Relaxed structures from a DFT study of randomly placed Ar atoms on Sc sites in Al3Sc (Pm-3m); 5.8 per 100 lattice sites, or 23% of the Sc sites

They can include metastable forms, forms that only their symmetry keeps from distorting, and reference structures, such as a clean host or a free molecule. Many lattices were held, and may come from another functional. Learned potentials proposed many of the starting structures, and made any amorphous part.

A periodic cell (156 Al, 12 Ar and 40 Sc atoms), relaxed in PBEsol with the lattice free:
208
Lattice="-0.0014 8.2492 -12.3808 0.0035 12.3933 8.2668 16.5441 0.0023 0.0036" pbc="T T T"
Sc 12.426 8.251 -12.362
Al 6.24 8.236 -10.298
Al 2.036 8.256 -10.313
Al 10.347 8.258 -10.323
Al 14.48 8.266 -10.317
Al 4.121 10.325 -10.297
Al 8.296 10.282 -10.288
Al 12.4 10.332 -10.309
Al 16.539 10.297 -10.307
Al 2.061 6.197 -8.268
Al 6.22 6.186 -8.287
Al 10.339 6.194 -8.278
Al 14.475 6.207 -8.26
Sc 4.139 8.225 -8.308
Sc 12.401 8.237 -8.285
Al 2.077 10.278 -8.274
Al 6.218 10.308 -8.26
Al 10.35 10.309 -8.251
Sc 8.317 12.381 -8.278
Sc 8.294 8.248 -8.247
Sc 16.52 8.241 -8.229
Al 14.452 10.3 -8.245
Ar 0 12.389 -8.224
Sc 4.13 12.357 -8.194
Sc 12.409 12.378 -8.207
Al 10.349 14.446 -8.235
Al 14.461 14.458 -8.222
Al 8.286 6.157 -6.278
Al 10.366 4.158 -6.223
Al 14.495 4.154 -6.213
Al -0.001 6.18 -6.204
Al 4.102 6.21 -6.216
Al 12.425 6.202 -6.197
Al 6.169 8.249 -6.23
Al 10.352 8.248 -6.198
Al 2.049 8.253 -6.206
Al 14.457 8.254 -6.212
Al 4.126 10.275 -6.225
Al 8.293 10.325 -6.223
Al 12.397 10.303 -6.188
Al 16.508 10.287 -6.166
Al 2.048 12.355 -6.155
Al 6.258 12.375 -6.232
Al 10.339 12.378 -6.18
Al 14.462 12.38 -6.157
Al 8.286 14.444 -6.183
Al 4.168 14.46 -6.154
Al 12.404 14.454 -6.171
Al 10.363 16.504 -6.174
Al 14.45 16.52 -6.17
Al 16.504 14.486 -6.122
Al 2 16.53 -6.11
Al 6.267 16.506 -6.123
Al 6.114 6.223 -4.184
Al 6.21 10.309 -4.151
Ar 4.087 4.106 -4.127
Ar 8.327 4.096 -4.129
Sc 12.492 4.139 -4.148
Sc 0.003 4.169 -4.097
Al 2.03 6.216 -4.14
Al 10.43 6.156 -4.138
Al 14.471 6.188 -4.126
Ar 8.263 8.23 -4.117
Sc 16.458 8.213 -4.149
Sc 4.082 8.275 -4.138
Sc 12.442 8.256 -4.142
Al 1.987 10.267 -4.133
Al 10.351 10.321 -4.123
Al 14.454 10.33 -4.138
Ar 4.134 12.383 -4.135
Sc 8.279 12.387 -4.142
Sc 12.384 12.403 -4.142
Sc 16.532 12.383 -4.134
Al 10.353 14.443 -4.125
Al 14.465 14.449 -4.117
Al 1.992 14.512 -4.098
Al 6.252 14.475 -4.097
Sc 4.131 16.51 -4.09
Sc 8.361 16.517 -4.091
Sc 12.413 16.51 -4.109
Sc 16.455 16.573 -4.084
Al 6.248 18.55 -4.103
Al 2.029 18.562 -4.098
Al 10.369 18.589 -4.118
Al 14.452 18.601 -4.116
Sc 8.288 20.6 -4.083
Al 8.305 1.979 -2.081
Al 4.113 2.061 -2.063
Al 16.541 2.068 -2.058
Al 10.436 4.121 -2.06
Al 14.474 4.133 -2.054
Al 12.431 6.19 -2.067
Al 1.99 8.239 -2.111
Al 14.452 8.233 -2.054
Al 4.118 10.323 -2.061
Al 12.411 10.31 -2.069
Al 16.487 10.291 -2.092
Al 2.048 12.418 -2.095
Al 10.343 12.389 -2.07
Al 14.474 12.394 -2.118
Al 8.294 14.432 -2.062
Al 12.419 14.472 -2.06
Al 16.505 14.484 -2.064
Al 2.06 16.528 -2.057
Al 6.214 16.51 -2.07
Al 10.367 16.519 -2.05
Al 4.142 18.573 -2.066
Al 12.411 18.593 -2.072
Al 16.536 18.609 -2.054
Al 12.438 2.097 -2.036
Al 2.015 4.127 -1.999
Al 6.177 4.116 -2.035
Al 4.086 6.204 -2.033
Al 8.342 6.233 -1.97
Al 16.521 6.187 -2.046
Al 6.189 8.267 -2.024
Al 10.368 8.276 -2.041
Al 8.301 10.349 -2.033
Al 6.253 12.415 -2.033
Al 4.153 14.477 -2.04
Al 14.463 16.555 -2.049
Al 8.291 18.584 -2.048
Sc 8.292 16.506 -0.067
Ar 4.144 0.014 -0.018
Al 2.022 2.085 0.025
Al 6.228 2.058 0.018
Al 10.354 2.057 -0.012
Al 14.467 2.062 0.006
Sc 4.114 4.122 0.016
Ar 8.275 4.111 0.035
Sc 16.474 4.127 0.033
Sc 12.43 4.158 0.032
Al 2.028 6.176 0.05
Al 10.362 6.211 0.036
Al 14.479 6.186 0.011
Sc 12.431 8.199 0.016
Sc 16.513 8.235 -0.033
Ar 4.086 8.271 0.004
Sc 8.297 8.291 0.022
Al 14.46 10.248 0.002
Al 6.226 10.346 0.038
Al 10.366 10.318 0.012
Ar 0.029 12.382 0.007
Sc 4.152 12.408 -0.02
Sc 8.281 12.403 0.018
Ar 12.395 12.39 -0.041
Al 2.089 14.495 0.032
Al 6.215 14.464 -0.003
Al 10.36 14.469 0.008
Al 14.463 14.543 -0.008
Sc 0.002 16.563 -0.027
Sc 4.144 16.551 0.011
Sc 12.412 16.6 -0.028
Al 6.175 6.218 0.094
Al 2.051 10.303 0.073
Al 10.319 12.382 2.04
Al 8.274 14.456 2.048
Al 12.426 14.541 2.013
Al 6.247 16.527 2.004
Al 2.062 4.107 2.087
Al 6.171 4.123 2.105
Al 10.369 4.127 2.082
Al 14.455 4.126 2.09
Al 4.12 6.141 2.104
Al 8.294 6.224 2.089
Al 12.411 6.179 2.101
Al 16.514 6.214 2.08
Al 1.972 8.237 2.099
Al 10.359 8.248 2.077
Al 14.478 8.236 2.096
Al 6.27 8.267 2.101
Al 8.291 10.315 2.07
Al 12.413 10.261 2.053
Al 16.529 10.278 2.101
Al 4.147 10.392 2.107
Al 2.076 12.421 2.084
Al 6.203 12.397 2.077
Al 14.534 12.397 2.112
Al 0.036 14.5 2.087
Al 4.15 14.46 2.074
Al 2.044 16.527 2.052
Al 2.056 6.211 4.109
Al 6.234 6.184 4.117
Al 2.039 10.327 4.109
Al 6.24 10.332 4.123
Al 10.375 10.329 4.137
Sc 8.324 12.34 4.097
Al 2.03 14.435 4.131
Al 6.276 14.393 4.144
Al 10.381 14.458 4.123
Sc 12.395 8.246 4.151
Sc 16.513 8.249 4.21
Ar 4.133 8.266 4.197
Sc 8.308 8.268 4.185
Al 14.477 10.304 4.164
Sc 4.143 12.398 4.166
Ar 12.426 12.428 4.157
Sc 16.524 12.382 4.151
Al 14.514 14.484 4.157
Al 4.141 10.328 6.214
Al 8.304 10.326 6.208
Al 12.413 10.315 6.218
Al 16.529 10.339 6.208
Al 2.022 12.397 6.167
Al 6.284 12.358 6.165
Al 10.347 12.377 6.225
Al 14.484 12.4 6.21
Sc 16.543 12.384 8.259

A periodic cell (156 Al, 12 Ar and 40 Sc atoms), relaxed in PBEsol with the lattice free:
208
Lattice="-12.4099 -8.2723 -4.0978 -8.285 4.1094 12.3821 -4.123 12.4275 -8.2748" pbc="T T T"
Al -14.502 4.187 -10.273
Al -12.384 6.248 -10.268
Sc -12.442 4.132 -8.274
Al -14.476 6.274 -8.251
Sc -8.308 8.422 -8.312
Al -6.182 10.41 -8.258
Al -14.466 2.122 -8.243
Sc -16.552 4.183 -8.192
Al -10.277 6.182 -8.226
Sc -12.296 8.285 -8.223
Al -12.41 -2.03 -6.229
Al -10.351 -0.079 -6.196
Al -14.451 0.051 -6.23
Al -16.539 2.126 -6.177
Al -12.416 2.095 -6.2
Al -18.617 4.177 -6.161
Al -14.484 4.181 -6.176
Al -10.488 4.169 -6.247
Al -12.402 6.189 -6.223
Al -16.562 6.261 -6.171
Al -8.459 6.573 -6.205
Al -10.349 8.442 -6.191
Al -6.198 8.351 -6.199
Al -8.229 10.411 -6.181
Al -4.13 10.424 -6.197
Al -6.179 12.468 -6.181
Al -14.401 8.226 -6.144
Ar -8.192 4.156 -4.51
Al -10.266 -2.045 -4.188
Sc -12.42 0.024 -4.204
Al -14.475 2.106 -4.162
Al -10.325 2.063 -4.171
Sc -4.117 8.41 -4.153
Sc -8.227 12.466 -4.15
Sc -12.426 -8.253 -4.071
Ar -12.389 -4.181 -4.141
Al -14.544 -2.039 -4.142
Sc -8.217 -0.067 -4.139
Ar -16.584 0.012 -4.121
Al -6.162 1.939 -4.107
Al -18.646 2.099 -4.103
Sc -16.579 4.141 -4.104
Sc -12.42 4.137 -4.117
Al -18.645 6.206 -4.087
Al -14.49 6.162 -4.07
Al -10.322 6.201 -4.129
Al -6.212 6.395 -4.127
Sc -16.542 8.22 -4.052
Ar -12.371 8.253 -4.108
Sc -8.293 8.395 -4.114
Al -14.411 10.313 -4.135
Al -10.298 10.416 -4.134
Al -6.199 10.407 -4.133
Ar -3.916 4.192 -3.872
Al -12.36 -2.184 -2.424
Al -16.651 -2.105 -2.055
Al -8.184 -2.065 -2.082
Al -14.572 0.046 -2.095
Al -10.273 0.024 -2.128
Al -6.173 -0.01 -2.073
Al -12.409 2.009 -2.076
Al -8.265 2.09 -2.136
Al -14.494 4.093 -2.06
Al -10.319 4.107 -2.116
Al -6.262 4.136 -2.084
Al -8.266 6.21 -2.107
Al -4.241 6.329 -2.061
Al -6.245 8.361 -2.087
Al -12.351 10.32 -2.059
Al -10.312 12.429 -2.094
Al -8.282 14.477 -2.055
Al -14.549 -4.088 -1.982
Al -10.265 -4.081 -1.962
Al -4.14 2.003 -2.012
Al -16.591 2.098 -2.028
Al -18.64 4.132 -2.035
Al -1.946 4.08 -1.963
Al -12.433 6.15 -2.035
Al -20.704 6.185 -2.045
Al -16.554 6.163 -2.034
Al -18.636 8.247 -2.044
Al -14.504 8.216 -2.019
Al -10.288 8.27 -2.023
Al -16.591 10.283 -2.031
Al -8.269 10.379 -2.048
Al -12.431 -6.168 -1.933
Ar -12.428 -0.513 -0.179
Al -9.967 -2.039 -0.012
Al -6.202 -2.026 -0.005
Sc -16.676 0.015 0.004
Sc -4.151 -0.026 0.037
Sc -8.18 0.063 -0.044
Al -14.488 1.981 -0.013
Al -10.357 2.001 -0.041
Al -18.651 2.069 0.013
Al -6.195 2.092 -0.011
Sc -20.667 4.133 0.039
Sc -16.54 4.116 0.03
Sc -12.414 4.071 -0.044
Sc -8.321 4.108 -0.012
Sc -4.158 4.139 0.002
Al -22.746 6.23 0.016
Al -18.609 6.161 0.026
Al -14.472 6.151 -0.008
Al -10.34 6.175 -0.031
Al -6.275 6.173 -0.003
Sc -16.607 8.202 -0.004
Sc -12.392 8.233 -0.021
Ar -20.662 8.294 0.03
Sc -8.253 8.261 0.016
Al -18.597 10.344 0.002
Al -14.537 10.283 -0.004
Al -10.297 10.301 -0.005
Ar -12.416 12.369 -0.012
Sc -8.285 12.415 -0.025
Al -10.337 14.473 -0.016
Al -14.462 -6.138 0.053
Sc -16.665 -4.215 0.073
Al -14.88 -2.107 0.051
Al -2.098 2.045 0.053
Ar -12.389 -3.644 0.191
Al -14.539 8.236 1.885
Al -14.566 -0.082 2.009
Al -10.286 -0.058 2.009
Al -16.584 2.019 2.041
Al -12.397 1.981 1.97
Al -8.272 2.046 2.048
Al -14.452 3.981 2.01
Al -10.353 4.097 2.025
Al -6.234 4.119 2.03
Al -12.411 6.135 2.031
Al -8.315 6.191 2.043
Al -12.412 10.331 2.042
Al -18.596 12.387 2.04
Al -14.492 12.537 2.001
Al -12.407 14.507 2.046
Al -16.659 -2.103 2.121
Al -8.204 -2.016 2.091
Al -18.679 -0.028 2.075
Al -6.197 0.031 2.081
Al -20.704 2.066 2.067
Al -4.147 2.087 2.063
Al -18.627 4.117 2.058
Al -22.731 4.197 2.069
Al -20.676 6.2 2.089
Al -16.518 6.192 2.12
Al -10.377 8.239 2.064
Al -6.262 8.266 2.056
Al -16.52 10.298 2.101
Al -8.293 10.348 2.053
Al -10.311 12.431 2.074
Al -14.559 -4.171 2.156
Al -18.505 8.255 2.191
Al -12.5 -1.991 2.447
Al -14.491 10.698 3.928
Al -14.47 5.816 3.985
Sc -20.689 -0.02 4.14
Sc -16.582 -0.016 4.096
Sc -8.25 -0.008 4.125
Al -18.654 2.03 4.114
Al -14.475 2.005 4.102
Al -10.301 2.035 4.084
Al -6.232 2.04 4.12
Al -22.704 2.174 4.081
Sc -16.608 4.004 4.069
Sc -12.356 4.028 4.092
Sc -8.257 4.131 4.088
Sc -20.642 4.165 4.12
Al -10.376 6.176 4.101
Al -6.254 6.191 4.117
Ar -12.765 8.269 4.133
Sc -8.319 8.268 4.111
Al -10.377 10.357 4.116
Sc -12.397 12.494 4.11
Sc -16.613 -4.159 4.182
Al -18.657 -2.097 4.154
Al -14.591 -2.142 4.232
Ar -12.419 -0.024 4.18
Al -18.556 6.221 4.159
Ar -15.908 8.281 4.737
Al -18.659 -4.176 6.212
Al -20.693 -2.17 6.161
Al -16.584 -2.06 6.206
Al -14.511 -0.06 6.219
Al -18.596 -0.008 6.173
Al -10.337 0.006 6.195
Al -16.523 2.006 6.172
Al -12.402 2.051 6.217
Al -8.265 2.053 6.16
Al -14.444 4.048 6.172
Al -10.332 4.068 6.171
Al -6.248 4.118 6.202
Al -16.651 5.851 6.158
Al -12.364 6.017 6.192
Al -8.306 6.181 6.172
Al -10.394 8.268 6.158
Al -12.373 10.51 6.188
Al -13.78 8.253 6.754
Al -14.453 2.014 8.249
Sc -8.281 4.073 8.2
Al -10.31 6.105 8.218
Al -18.623 -2.09 8.326
Sc -16.542 -0.001 8.289
Sc -12.407 -0.022 8.267
Al -10.354 2.071 8.264
Sc -12.4 4.074 8.292
Al -12.424 2.069 10.311
Al -10.334 4.122 10.323

A periodic cell (156 Al, 12 Ar and 40 Sc atoms), relaxed in PBEsol with the lattice free:
208
Lattice="-4.185 12.4431 -0.0374 -0.0236 0.0425 -16.513 -16.7398 -4.1477 -0.013" pbc="T T T"
Al -6.303 6.149 -16.534
Al -19.129 6.238 -16.454
Sc -4.293 8.232 -16.522
Al -10.288 10.397 -16.479
Sc -4.505 12.306 -16.495
Al -15.063 -2.385 -16.368
Sc -12.617 4.263 -16.4
Ar -8.551 4.001 -16.18
Al -10.489 -1.925 -15.954
Ar -13.106 0.055 -15.832
Al -12.7 -2.925 -14.825
Al -17.089 2.199 -14.594
Al -16.954 6.6 -14.591
Al -17.089 -2.286 -14.468
Al -7.851 1.735 -14.459
Al -14.429 2.666 -14.473
Al -18.935 4.191 -14.5
Al -14.803 5.097 -14.492
Al -8.372 6.419 -14.542
Al -12.602 6.592 -14.502
Al -6.262 8.24 -14.46
Al -10.502 8.419 -14.516
Al -6.112 -0.185 -14.416
Al -2.19 -0.127 -14.356
Al -10.082 0.351 -14.432
Al -4.115 2.025 -14.423
Al -11.729 2.453 -14.383
Al -6.042 4.054 -14.431
Al -2.082 4.102 -14.408
Al -10.701 4.865 -14.365
Al -4.139 6.17 -14.441
Al -19.157 8.274 -14.376
Al -14.584 8.348 -14.367
Al -8.331 10.299 -14.448
Al -4.313 10.288 -14.414
Al -12.47 10.428 -14.397
Ar -15.461 -0.203 -13.633
Ar -12.711 -0.152 -12.93
Ar -8.572 3.92 -12.789
Sc -16.71 4.217 -12.492
Al -18.787 2.005 -12.399
Sc -12.731 4.205 -12.393
Al -6.234 6.093 -12.434
Al -18.893 6.177 -12.418
Ar -8.414 8.183 -12.409
Sc -4.207 8.242 -12.38
Al -10.439 10.352 -12.357
Al -10.433 -2.039 -12.311
Sc -4.16 -0.066 -12.318
Al -6.207 2.022 -12.331
Al -2.072 2.066 -12.349
Sc -4.131 4.073 -12.347
Sc -16.793 8.269 -12.265
Sc -12.547 8.396 -12.295
Al -6.311 10.281 -12.342
Sc -4.298 12.349 -12.314
Sc -8.295 -0.037 -12.246
Al -10.634 6.251 -12.165
Al -14.653 6.373 -12.205
Al -14.746 -2.382 -12.053
Al -10.526 1.918 -12.116
Al -14.694 2.138 -11.938
Al -16.821 1.993 -10.355
Al -18.845 4.098 -10.365
Al -6.323 4.107 -10.374
Al -2.043 4.124 -10.378
Al -4.184 6.168 -10.36
Al -16.808 -2.045 -10.349
Al -12.586 -2.03 -10.332
Al -10.518 -0.076 -10.282
Al -14.725 -0.045 -10.274
Al -6.255 -0.034 -10.281
Al -2.128 -0.044 -10.283
Al -12.586 2.031 -10.282
Al -4.186 2.044 -10.31
Al -8.357 2.07 -10.309
Al -10.526 4.125 -10.312
Al -14.7 4.226 -10.269
Al -8.396 6.092 -10.329
Al -16.8 6.174 -10.326
Al -12.643 6.233 -10.275
Al -18.909 8.112 -10.277
Al -6.294 8.205 -10.348
Al -14.664 8.345 -10.276
Al -10.486 8.299 -10.286
Al -8.376 10.308 -10.324
Al -4.217 10.277 -10.32
Al -12.561 10.363 -10.288
Al -14.714 -2.091 -8.287
Sc -12.603 0.004 -8.253
Sc -8.374 -0.016 -8.28
Sc -4.2 -0.014 -8.28
Al -14.71 2.048 -8.284
Al -2.142 2.046 -8.297
Al -10.498 2.057 -8.266
Al -6.285 2.054 -8.278
Sc -16.783 4.121 -8.294
Sc -4.202 4.14 -8.311
Al -18.876 6.151 -8.265
Al -14.705 6.216 -8.259
Al -10.473 6.186 -8.301
Al -6.314 6.155 -8.304
Al -2.121 6.197 -8.281
Sc -8.381 8.22 -8.295
Sc -4.208 8.218 -8.294
Sc -16.802 8.254 -8.349
Sc -12.582 8.287 -8.277
Al -10.44 10.343 -8.284
Al -6.314 10.299 -8.343
Sc -4.229 12.389 -8.327
Al -10.502 -2.078 -8.219
Sc -16.828 -0.019 -8.241
Sc -12.609 4.146 -8.231
Sc -8.393 4.075 -8.242
Al -16.919 -2.127 -6.297
Al -12.619 -2.113 -6.336
Al -2.137 -0.051 -6.261
Al -6.293 -0.009 -6.255
Al -4.222 2.065 -6.258
Al -10.468 4.133 -6.254
Al -2.177 4.126 -6.256
Al -12.497 6.248 -6.252
Al -8.378 6.166 -6.257
Al -4.236 6.167 -6.26
Al -14.716 8.247 -6.254
Al -10.459 8.225 -6.269
Al -6.31 8.209 -6.283
Al -8.335 10.299 -6.323
Al -4.34 10.319 -6.3
Al -12.455 10.357 -6.297
Al -14.705 0.005 -6.222
Al -10.486 0.055 -6.242
Al -12.597 2.029 -6.189
Al -8.377 2.035 -6.209
Al -16.795 2.145 -6.179
Al -18.837 4.126 -6.2
Al -6.291 4.114 -6.239
Al -14.747 4.154 -6.176
Al -16.788 6.22 -6.247
Al -18.87 8.269 -6.249
Al -10.358 -2.078 -4.607
Al -15.037 -2.091 -4.421
Al -19.176 6.188 -4.419
Al -14.449 6.232 -4.367
Al -10.327 10.293 -4.428
Sc -16.895 -0.006 -4.273
Sc -12.49 4.162 -4.283
Sc -8.326 -0.058 -4.151
Ar -4.21 -0.048 -4.179
Al -2.153 2.04 -4.164
Al -10.459 2.102 -4.241
Al -6.297 2.08 -4.18
Sc -4.208 4.115 -4.198
Sc -8.388 4.165 -4.173
Al -6.307 6.135 -4.182
Al -10.432 6.211 -4.18
Al -2.145 6.254 -4.235
Sc -8.317 8.215 -4.225
Sc -4.308 8.185 -4.239
Al -6.31 10.293 -4.177
Sc -4.315 12.383 -4.219
Al -14.772 2.179 -4.14
Sc -12.495 8.341 -4.134
Ar -12.619 -0.252 -3.934
Ar -16.871 8.562 -3.752
Ar -16.922 5.378 -3.044
Al -15.081 0.189 -2.212
Al -10.356 0.423 -2.169
Al -17.024 2.047 -2.223
Al -19.19 3.859 -2.15
Al -14.298 4.194 -2.211
Al -14.639 7.836 -2.18
Al -11.62 10.425 -2.224
Al -16.773 -2.153 -2.109
Al -2.149 -0.067 -2.115
Al -6.139 0.195 -2.07
Al -8.265 2.102 -2.109
Al -4.165 2.082 -2.096
Al -12.509 2.163 -2.139
Al -6.291 4.086 -2.07
Al -2.161 4.101 -2.139
Al -10.477 4.163 -2.094
Al -4.346 6.115 -2.109
Al -12.419 6.239 -2.092
Al -10.294 8.175 -2.148
Al -6.303 8.195 -2.115
Al -4.273 10.238 -2.124
Al -8.351 10.284 -2.11
Al -9.905 -2.098 -2.028
Al -8.338 6.125 -2.044
Al -19.194 8.071 -1.974
Ar -12.944 -1.703 -1.642
Al -14.787 2.169 -0.527
Al -16.906 7.805 -0.496
Ar -16.709 4.411 -0.311
Sc -12.477 8.585 -0.201
Sc -16.897 -0.064 -0.065
Sc -8.271 -0.139 -0.139
Al -10.545 1.991 -0.14
Al -2.147 2.012 -0.063
Al -2.171 6.193 -0.079
Al -10.5 6.329 -0.088
Sc -8.314 8.255 -0.052
Sc -4.088 -0.051 -0.005
Al -6.176 2.023 -0.021
Sc -4.144 4.087 -0.025
Al -14.418 6.487 -0.046
Al -6.335 10.226 -0.042
